Simulation summary

compound, case, method, remark, result
the reaction MoOF* → MoF* + O* on Mo(110) precovered with 8.9 C per nm², 1.12 nm² cell, harmonic transition-state theory on rev-vdW-DF2, "this method missed its lab check on clean surfaces' barriers; the surface itself rearranges; the layer rearranges into a higher form than its reference, and a lower one may exist; the layer has a lower arrangement that the search missed; may include a further rebuilding of the surface", "log10 of the backward rate constant in s⁻¹ (300 °C, per site at unit coverages) 2.8"
orthorhombic calcium zirconate, -, LDA, -, static permittivity (at 0 K) 36.2
reaction TiCpNCl2* → TiCpNCl* + Cl* on N/Ti-terminated TiN(100), -, harmonic transition-state theory on rev-vdW-DF2, this method missed its lab check on barriers, "log10 of the forward rate constant in s⁻¹ (200 °C) 6.2; log10 of the forward rate constant in s⁻¹ (300 °C) 7.2; log10 of the forward rate constant in s⁻¹ (400 °C) 7.9; log10 of the backward rate constant in s⁻¹ (300 °C, per site at unit coverages) 5.3"
aqueous equilibrium [VO(OH)3] + H2O2 + H2O ⇌ [VO(O2)(OH)(H2O)3], "ligand, in any protonation state: peroxide", LC-ωPBE-D3(BJ)/SMD//B3LYP-D4 with no outer waters, "not checked against measurements, and ωB97M-V/SMD's mean absolute error on binding constants is 8.1 log units", log10 of the equilibrium constant at 25 °C -6.4
Gd-doped wurtzite GaN with Gd on 8.33% of cation sites, "(0001) film, equibiaxial strain +2%, one SQS realization, cell contents Ga44Gd4N48", LDA, not checked against measurements, static permittivity perpendicular to c (at fixed strain) 11.04; static permittivity along c (at fixed strain) 12.36
breakup of the free negative ion SeO2F⁻ into SeOF⁻ and O fragments, -, ωB97M-V//ωB97X-D3(BJ), not checked against measurements, dissociation energy at 0 K 5.01 eV
gas-phase dissociative electron attachment e⁻ + Ru(tBu-dad) → Ru⁻ + tBu-dad, "tBu-dad: 1,4-di-tert-butyl-1,4-diazabutadiene", PBE0-D3(BJ)//ωB97X-D3(BJ), not checked against measurements; a ground state's spin is unsure; an atom's spin-orbit lowering may be too small, thermochemical threshold energy at 0 K 1.61 eV
"OH/H-terminated Si(100)-(2×1) (one of each per dimer, all OH on the same side of the dimer row)", "band of the umbrella of CH3 bonded to N (3 modes per cell) at the reacting site after the step O-H* + Hf(NEtMe)4 → O-Hf(NEtMe)3* + HNEtMe, in-plane cell area of 1.2 nm²", r²SCAN+rVV10, "not checked against measurements; this method's intensities are noisy on Si and Ge, and weak ones by twofold or more; the product may have lower forms", "infrared intensity (per cell, field normal to the surface) 0.9 km/mol"
amorphous Y2Si2O7, "reaction Si-O + H2O → Si-OH + H-O of one molecule with one Si-O bond, at one 1.57 Å bond picked for a low transition state, with the attacked Si bonded to 4 O, and the leaving O to 1 Si and 1 Y at an angle of 139° to the bond", r²SCAN+rVV10, "a learned potential made the glass; other bonds change too; the highest of 2 saddles; rough, as the saddle's unstable mode wasn't resolved; the attacked bond doesn't fully break; includes a lasting rearrangement of the glass; a higher saddle may lie on the way", zero-point correction to the transition-state energy (relative to the free gas and the empty glass) 0.09 eV
wurtzite Al0.83Sc0.17N with charge-compensating vacancies on 4.17% of cation sites and 4.17% of N sites, "zero external stress, random alloy modelled by one Al38Sc8N46 SQS, no domain walls", HSE06, -, elastic constant C11 304 GPa; elastic constant C12 133 GPa; elastic constant C13 110 GPa; elastic constant C33 210 GPa; elastic constant C44 99 GPa
a-In–Ga–Zn–O with cation ratio In:Ga:Zn = 5:1:6, "O atom (bonded to 2 In, 1 Ga and 1 Zn; 2.85 Å from the defect) at an O vacancy holding one H (charge -1; as H on metal; the missing O was bonded to 1 In and 3 Zn; nearest metals Zn at 1.6 Å, Zn at 1.8 Å, In at 2.0 Å, Zn at 2.2 Å and Zn at 3.1 Å)", r²SCAN, "not checked against measurements; a learned potential made the glass; it may ionize in a larger cell; metals trap two of the electrons, and in HSE06 such forms are almost never as stable as charge +1; without the cell's charged background, about 0.2 eV higher per unit of positive charge; with the core hole its sign may differ", initial-state O 1s binding-energy shift (relative to its element's mean in the defect-free film) 0.09 eV; initial-state O 1s binding-energy shift (relative to the same atom without the defect) -0.10 eV
free-standing (111) slab of monoclinic (P21/c) HfO2 with 5 cation layers, 2 O replaced by 2 F apiece on each surface per 49 Å² cell, r²SCAN+rVV10, not checked against measurements, "surface energy (mean of both faces, relative to the crystal and free HF and H2O at 0 K) 0.23 J/m²; energy relative to the bulk monoclinic (P21/c) phase and free HF and H2O at 0 K 68.4 meV per cation; energy change from the bare film (per O replaced by 2 F, taking up HF and giving off H2O, negative if favorable) -2.281 eV; magnitude of the difference between its faces' vacuum levels 0.00 eV; change in ionisation energy from the bare film (from the bulk band edge, mean of both faces) 1.19 eV"